DFT results

Task: estimate the r²SCAN+rVV10 result for tricarbonyl(trimethylenemethane)ruthenium adsorbed on a full inhibitor layer of benzenethiol (bound by PhSH → C6H5* + S* + ½ H2; 1.9 per nm²) on bare Ru(0001) surface (lateral cell area: 1.57 nm²) (remark: not checked against measurements; it binds more strongly between the inhibitors).
Answer: molecular adsorption energy (negative if bound) -0.64 eV

Task: estimate the RPBE ΔSCF on r²SCAN+rVV10 geometries result for a C atom (bonded to H and 2 C, and to 2 W of the surface; one of 2 alike) of intact adsorbed (2,4-dimethylpentadienyl)(ethylcyclopentadienyl)ruthenium on pristine W(110) (coverage 0.88 × 10¹⁴ cm⁻²) (remark: its lab check passed, but had no case like this; partly dissociated, with a bond stretched by over 18%).
Answer: C 1s binding energy (referenced to the Fermi level, calibrated to one measured line) 284.39 eV

Q: What does r²SCAN with semicore states give for an In atom (bonded to 5 O at 2.05 to 2.24 Å) (the higher in coupling of 2 such) in reduced-density amorphous InGaZnO4 (ρ = 4.75 g cm⁻³) (quenched, defect-free, sample ID 3) (remark: such values missed their lab check, which had only other elements; a learned potential made the glass)?
A: The ¹¹⁵In C_Q is 155 MHz.

Q: What does optB88-vdW//rev-vdW-DF2 give for the reaction 9/13 Al3Ta(s) + Al(CH3)3(g) → 10/13 Al4C3(s) + 9/13 TaC(s) + 9/2 H2(g) (remark: this method missed its lab check, putting depositions too far uphill)?
A: The ZPE-uncorrected reaction energy (electronic energies only) is -0.29 eV, the Gibbs free energy change at 200 °C for gaseous reactants and products each at 1 bar is -2.51 eV, the Gibbs free energy change at 300 °C for gaseous reactants and products each at 1 bar is -2.80 eV and the Gibbs free energy change at 400 °C for gaseous reactants and products each at 1 bar is -3.10 eV.